Simulation summary

DFT-r2SCAN predicts that Si on Al's site in alpha-Al2O3 [R-3c] (net spin 1 μB at charge -2 and 0 μB at charge -3) (remark: one charge would lose its carrier to a band; from an extrapolated curve; such values missed their lab check) has a Franck–Condon relaxation energy in charge state -3 after a vertical transition from charge state -2 of 1.50 eV.

harmonic transition-state theory on r2SCAN+rVV10//rev-vdW-DF2 gives the reaction RuCp2* + O* → Ru(cyclo[CCHCHCHCH])(Cp)* + OH* on Ru(0001) precovered with 10.1 O per nm² (A = 1.59 nm²) (remark: the same calculation in rev-vdW-DF2 missed its lab check on clean surfaces' barriers; the barrier may be too high, as the path starts above the reactants' lowest state; may be too fast, as any rise to the separated fragments isn't counted) a common logarithm of the rate constant of the forward reaction in s⁻¹ per site, at 200 °C and unit coverages of -2.1, a common logarithm of the rate constant of the forward reaction in s⁻¹ per site, at 300 °C and unit coverages of 0.4 and a common logarithm of the rate constant of the forward reaction in s⁻¹ per site, at 400 °C and unit coverages of 2.2.

DFT-r2SCAN gives an O atom (bonded to 2 In and 1 Zn; to 2 In and 2 Zn without the defect; 1.97 Å from the defect) at an O vacancy (charge +2; the missing O was bonded to 3 In and 1 Zn; nearest metals Zn at 2.1 Å, In at 2.4 Å, In at 2.5 Å, In at 2.6 Å and In at 3.1 Å) in amorphous In-Zn oxide (In:Zn = 5:1) (remark: such values missed their lab check; a learned potential made the glass) a ¹⁷O quadrupolar coupling constant C_Q of 4.10 MHz and an asymmetry ηQ of the quadrupole coupling tensor of 0.09.

rev-vdW-DF2//r2SCAN+rVV10 gives Si(OEt)4 adsorbed on hydroxylated rutile SnO2(110), with 4.7 terminal OH and 4.7 bridging OH per nm² (non-dissociative adsorption, θ = 0.78 nm⁻²) (remark: not checked against measurements; depends on the slab's thickness) an Ead (negative values indicate attraction to the surface) of -0.82 eV.

HSE06-D3(BJ)//r2SCAN+rVV10 predicts that the etch step (*Si)(*SiH)2SiH + NF2(g) → (*Si)(*SiH)2Si• + NHF2(g) (NF2• taking H) on Si(110), with one H on each top Si atom (1.25 nm² cell) (remark: its k-points omit Γ, so the gap may be too wide) has a vacuum-referenced energy of the slab's lowest unoccupied state after reaction and desorption of any volatile product of -3.71 eV.

HSE06 on r2SCAN geometries gives a Ga atom (bonded to 4 O; 3.92 Å from the defect) at an O vacancy with one H 3.7 Å away (charge -1; as H on metal; the missing O was bonded to 2 Ga and 1 Zn; the metals nearest to the vacant site are Zn at 1.4 Å, In at 1.9 Å, Zn at 2.3 Å, Ga at 3.0 Å and Zn at 3.3 Å) in amorphous In-Ga-Zn-O (In:Ga:Zn = 1:1:2) (remark: such values missed their lab check; a learned potential made the glass; metals trap two of the electrons, and in HSE06 such forms are almost never as stable as charge +1) a ⁷¹Ga quadrupole coupling C_Q (eQV_zz/h) of 16.5 MHz.

PBE0-D3(BJ)//ωB97X-D3(BJ) predicts that gaseous TiCl3(dmp) (name: trichloro(3-dimethylaminopropyl)titanium) (remark: not checked against measurements) has an ionisation energy (vertical) of 9.14 eV, an electron affinity (vertical) of 1.46 eV, an electron affinity E(optimized neutral) − E(optimized anion) of 1.96 eV and a vertical detachment energy (VDE) of the anion of 2.31 eV.

TASK predicts that an As vacancy near the interface of Al2O3 on cation-terminated In0.5Ga0.5As(001) (2.0 Å into the In0.5Ga0.5As from interface 1, the upper cation-terminated (001) face of In0.5Ga0.5As against Al2O3, at a site bonded to 2 Ga + 2 In) (remark: one site in one model; one charge is only metastable; includes a wider rearrangement of the stack; the same calculation in HSE06 missed its lab check) has an ε(+3/+1) − E_VBM, In0.5Ga0.5As of -0.74 eV, an ε(+2/+1) − E_VBM, In0.5Ga0.5As of -1.32 eV and an ε(-1/-2) − E_VBM, In0.5Ga0.5As of 1.99 eV.

PBEsol on r2SCAN geometries predicts that W impurity in Ru2Al3 [I4/mmm, No. 139] (Δμi ≤ 0 and vacancy E_f ≥ 0 as the only bounds on the rich limits, no limits from other compounds) (remark: the same calculation in r2SCAN missed its lab check) has an activation energy for Al-vacancy-mediated diffusion at equilibrium under Ru-rich conditions, referenced to the most stable site of 3.36 eV and an activation energy for Al-vacancy-mediated diffusion at equilibrium under Al-rich conditions, referenced to the most stable site of 4.73 eV.

binary-encounter-Bethe (BEB) theory on Hartree-Fock orbitals with an ωB97M-V threshold predicts that gaseous SiMe2(nPr) (name: dimethyl(propyl)silicon) (remark: this method missed its lab check) has a maximum total EI cross section of 17.6 Å².

DFT-r2SCAN predicts that a Ga atom (bonded to 4 O; 2.61 Å from the defect) at interstitial H (charge -1; as a hydroxyl; nearest metals Ga at 2.4 Å, Ga at 2.6 Å, Ga at 2.6 Å, Zn at 2.7 Å and Zn at 2.8 Å) in amorphous In-Ga-Zn-O (In:Ga:Zn = 1:1:4) (remark: not checked against measurements; a learned potential made the glass; it may ionize in a larger cell; metals trap two of the electrons, and in HSE06 such forms are almost never as stable as charge +1; includes a lasting rearrangement of the glass; without the cell's charged background, about 0.2 eV higher per unit of positive charge; with the core hole its sign may differ) has an initial-state Ga 1s core-level binding energy shift relative to the Ga average in the defect-free film of 0.40 eV and an initial-state Ga 1s core-level shift (CLS) from the same atom's binding energy in the pristine structure of 0.22 eV.

B2GP-PLYP-D3(BJ)//ωB97X-D3(BJ) gives the gas-phase dissociative electron attachment e⁻ + Se(OH)(OtBu) → Se(OH) + OtBu⁻ (remark: not checked against measurements) a minimum energy thermochemically required for the reaction at 0 K of 0.71 eV.

HISS predicts that Te on O's site in bixbyite In2O3 [Ia-3] (net spin 0 μB at charge +2 and 1 μB at charge +1) (remark: one charge is never the lowest (negative U); such values missed their lab check) has a Franck–Condon relaxation energy in charge state +2 after a vertical transition from charge state +1 of 1.42 eV, a HR factor, q = +2, starting at the q = +1 geometry of 40, an effective phonon energy ħΩ in charge state +2, along the +2/+1 configuration coordinate of 33 meV and an effective phonon energy ħΩ in charge state +1, along the +2/+1 configuration coordinate of 25 meV.

harmonic transition-state theory on optB88-vdW//rev-vdW-DF2 gives the bond-breaking step that turns adsorbed CH3CCH2 into adsorbed CH2CCH2 plus hydrogen adatom on Hf/N-terminated HfN(100) (remark: the same calculation in rev-vdW-DF2 missed its lab check on barriers) a log10 kf(200 °C) in s⁻¹ of 4.4, a log10 kf(300 °C) in s⁻¹ of 5.7, a log10 kf(400 °C) in s⁻¹ of 6.7 and a log10 of the reverse rate coefficient in s⁻¹ per surface site at 300 °C, for unit coverages of the reacting species of 3.2.

DFT-PBEsol gives the band of the antisymmetric Mo-Cl stretch of Cl bonded to Mo (one mode per cell) at the reacting site before the step O-MoCl4* + N2H4 → O-MoCl3(NHNH2)* + HCl (earlier: MoCl5 binds at O-H and loses Cl as HCl) on α-cristobalite SiO2(101) with 4.9 single silanols per nm² (1.6 nm² cell) a bond length averaged over the stretching bonds of 2.236 Å.

binary-encounter-Bethe (BEB) theory on G0W0 levels//ωB97X-D3(BJ) predicts that gaseous PH2Et (name: ethylphosphine) (remark: not checked against measurements) has a total electron-impact ionization cross section Q_ion(70 eV) of 10.6 Å², a total electron-impact ionization cross section Q_ion(100 eV) of 10.1 Å², a total electron-impact ionization cross section Q_ion(200 eV) of 7.71 Å², a total electron-impact ionization cross section Q_ion(500 eV) of 4.38 Å² and a total electron-impact ionization cross section Q_ion(1000 eV) of 2.62 Å².

DD-PBE0 on HSE06 geometries predicts that Mg on Al's site next to S on N's site in wurtzite AlN [P63mc] (charge +1, spin 1/2, about Cs symmetry, nucleus: Al with 4 N at 1.87 to 1.90 Å, 1.9 Å from the atom with the most spin, mean of 2 alike) has a ∫(ρ↑ − ρ↓) dV over the atom's Voronoi cell of -0.004 electrons.

LAK on r2SCAN geometries predicts that a Ga atom (bonded to 5 O; 3.53 Å from the defect) at interstitial H (charge +1; as a hydroxyl; nearest metals Ga at 2.5 Å, Ga at 2.5 Å, Ga at 2.7 Å, Ga at 2.9 Å and Ga at 3.1 Å) in amorphous form of Ga2O3 (remark: such values missed their lab check; a learned potential made the glass) has a ⁷¹Ga quadrupole coupling C_Q (eQV_zz/h) of 26.5 MHz.

r2SCAN+rVV10 gives the reaction O-H* + InMe3 → O-InMe2* + CH4 (first ligand exchange) on TiN(111) terminated by a full O layer occupying the next N lattice sites, with one O in three bearing H (surface supercell of 0.93 nm²) a zero-point correction to Ea from the adsorbed state of -0.13 eV, a zero-point correction to ETS, with the separated reactants as the zero of energy of -0.11 eV, a zero-point correction to E_ads before reaction of 0.02 eV and a ZPE correction to the reaction energy, separated reactants → separated products of -0.04 eV.

PBEsol ΔSCF on r2SCAN+rVV10 geometries gives a C atom (bonded to 3 H and N; 5.7 Å above the adsorbate-free surface's top heavy atom; one of 5 alike) of intact adsorbed HfCp(NMe2)3 on fluorinated m-HfO2(-111) slab with 18.3 F atoms per nm² of surface (adsorbed at a surface density of 0.76 × 10¹⁴ per cm²) (remark: not checked against measurements; the surface is metastable, as it has a lower form; a bond of the surface opens) a shift in C 1s core-electron binding energy (CEBE) from C coordinated to 3 H and one N in an isolated HfCp(NMe2)3 molecule of 1.48 eV.

DFT-r2SCAN gives an In atom (bonded to 5 O and 1 H; to 6 O without the defect; 2.06 Å from the defect) at interstitial H (charge -1; as H on metal; nearest metals In at 1.8 Å, In at 2.1 Å, In at 2.8 Å, In at 2.9 Å and In at 3.5 Å) in amorphous In-Ga-O with In:Ga = 3:1 (remark: such values missed their lab check, which had only other elements; a learned potential made the glass; usually not the lowest form at this charge) a ¹¹⁵In C_Q of 158 MHz and an asymmetry ηQ of the quadrupole coupling tensor of 0.39.

r2SCAN+rVV10 on rev-vdW-DF2 geometries gives an ordered monolayer of the thiol C11H24S (R-SH → RS* + ½ H2, R = undecyl) on bare Ir(111) substrate (3.93 molecules/nm², 1 per cell) (remark: not checked against measurements; a thicker slab probably binds a little more strongly) a reaction energy per molecule relative to the uncoated surface and gas-phase molecules (negative = favorable) of -2.84 eV.

DFT-r2SCAN predicts that the defect pair of copper and off-center oxygen, each replacing one nickel atom, in NiAl [Pm-3m, No. 221] (CsCl-type, supercell with 108 lattice sites) (remark: not checked against measurements; may include binding to the vacancy beside O; only an order of magnitude, with no vibrational entropy) has an equilibrium log₁₀[c_pair/(c1 c2)] in dilute solution at 100 °C (c1 and c2 for unpaired atoms, all concentrations per host atom) of 1.5 and an equilibrium log₁₀[c_pair/(c1 c2)] in dilute solution at 400 °C (c1 and c2 for unpaired atoms, all concentrations per host atom) of 1.5.

DFT-r2SCAN predicts that an O atom (bonded to 2 In and 1 Ga; 3.21 Å from the defect) at an O vacancy (charge +2; the missing O was bonded to 1 In and 2 Ga; nearest metals Ga at 2.1 Å, In at 2.2 Å, Ga at 2.6 Å, Ga at 2.8 Å and In at 3.6 Å) in amorphous In-Ga-O with In:Ga = 2:1 (remark: not checked against measurements; a learned potential made the glass; includes a lasting rearrangement of the glass; without the cell's charged background, about 0.2 eV higher per unit of positive charge; with the core hole its sign may differ) has an initial-state O 1s core-level binding energy shift relative to the O average in the defect-free film of -0.56 eV and an initial-state O 1s core-level shift (CLS) from the same atom's binding energy in the pristine structure of 0.00 eV.

DFT-PBEsol gives randomly distributed F_N substitutional defects in Ta2N [P-3m1, No. 164] (12.1 defects per 100 lattice sites, i.e. 36% of the N sublattice) (remark: the lattice partly rebuilt itself on relaxing; a cell changed shape, which a film might not allow) a smallest nearest-neighbour separation between fluorine atoms of 2.15 Å, a d_min(F–N) of 2.33 Å, a d_min(F–Ta) of 2.03 Å, a smallest nearest-neighbour separation between nitrogen atoms of 2.83 Å, a d_min(N–Ta) of 1.99 Å and a smallest nearest-neighbour separation between tantalum atoms of 2.56 Å.

DFT-r2SCAN gives a Ga atom (with a share of the trapped electrons; neighbours O at 1.85, 1.85 and 1.95 Å; nearest metal In at 2.71 Å; 2.54 Å from the defect) at an O vacancy holding one H (charge -1; as H on metal; the missing O was bonded to 1 In and 2 Ga; nearest metals Ga at 1.9 Å, In at 2.0 Å, Ga at 2.5 Å, Zn at 2.7 Å and In at 3.1 Å) in amorphous In-Ga-Zn-O (In:Ga:Zn = 1:2:1) (remark: a learned potential made the glass; metals trap two of the electrons, and in HSE06 such forms are almost never as stable as charge +1; includes a lasting rearrangement of the glass) an increase in s-electron count within the atomic sphere relative to the same atom without the defect of 0.07.

DLPNO-CCSD(T)/CBS//B3LYP-D4 plus ωB97M-V/SMD solvation gives the rupture of the Si–N linkage upon HF2⁻ attack on Si(OH)3–NH2 (a molecular model of silicon nitride) in aqueous media (2 extra explicit H2O, [etchant] = 1 M, associative pathway) (remark: this method missed its lab check; the change with temperature is unreliable; ωB97M-V's Si-N barriers are far below those from measured etch rates) a log10 k (Eyring, per bond, k in s⁻¹, 80 °C, 1 M etchant) of 4.4.

r2SCAN on HSE06 geometries predicts that carbon-site chlorine adjacent to silicon-site vanadium in 4H-SiC (4H polytype, charge 0, spin 1, on the quasi-cubic site of C and the quasi-cubic site of Si, about Cs symmetry, nucleus: C with 3 Si at 1.84 Å and 1 V at 1.98 Å, 1.98 Å from the atom with the most spin, mean of 3 alike) (remark: in a test radical the isotropic part was over 25% off the all-electron value) has a ¹³C isotropic hyperfine parameter a_iso of -9.13 MHz and a dipolar ¹³C hyperfine coupling constant T (A∥ = a_iso + 2T) of 1.70 MHz.

PBEsol on HSE06 geometries predicts that the point defect Mn_{Ge} in diamond-cubic Ge (at the measured lattice, charge -1, spin 2, about Cs symmetry, nucleus: Ge with 3 Ge at 2.42 to 2.46 Å and 1 Mn at 2.46 Å, 2.46 Å from the atom with the most spin, mean of 2 alike) (remark: the isotropic part lacks core polarization) has a ⁷³Ge Fermi contact hyperfine interaction of 4.04 MHz and an anisotropic ⁷³Ge hyperfine coupling constant b (A∥ = a + 2b) of 0.32 MHz.

G0W0 from r2SCAN + r2SCAN relaxation energies predicts that the point defect Bi_{Ti} in rhombohedral BaTiO3 [R3m, No. 160] (remark: spin-orbit coupling matters here, and is left out; the host's gap is unsure; not converged with the cell's size; not checked against measurements) has a (-/+) thermodynamic transition level above the valence band edge of 2.02 eV.

a mean-field microkinetic model on optB88-vdW//rev-vdW-DF2 (worse than guessing on published processes) predicts that thermal atomic layer deposition of TiSi2 from TiBr4 followed by SiH3Cl on the Si/Ti-terminated (131) surface of C54-TiSi2 (indexed with a < b < c) (doses: 10 Pa for 2 s then 100 Pa for 10 s, with 5 s purges) (remark: this model missed its lab check; saturation is unsure, as dense layers rebuild the surface; no growth of TiSi2; that may be false, as this functional puts deposition too far uphill) has a net number of Si atoms deposited per unit area per cycle at 400 °C of 0.00 atoms/nm² and a net number of Ti atoms deposited per unit area per cycle at 400 °C of 0.00 atoms/nm².

r2SCAN+rVV10 gives the ligand transfer F* + Hhfac → hfac* + HF, which hands hfac to the added Al atom (originally bonded to 5 F) on α-AlF3(01-12) with one extra AlF3 formula unit (cell area 1.92 nm²) (remark: the product has a lower form) a ZPE correction to the reaction energy (separated reactants → separated products) of -0.11 eV.